| formula | symmetry | functional | electronic density of states near the Fermi level (within about 0.2 eV) [states/eV per atom] | Hill-averaged shear modulus G$_H$ [GPa] | E$_{Hill}$ [GPa] | VRH Poisson's ratio | polycrystalline longitudinal elastic wave velocity v$_l$ [km s⁻¹] | transverse wave speed c$_T$ in a polycrystalline solid [km s⁻¹] |
|---|---|---|---|---|---|---|---|---|
| LaCo$_2$Zn$_5$ | Immm, No. 71 | DFT-PBEsol | 0.567 | 33.31 | 88.78 | 0.333 | 4.131 | 2.068 |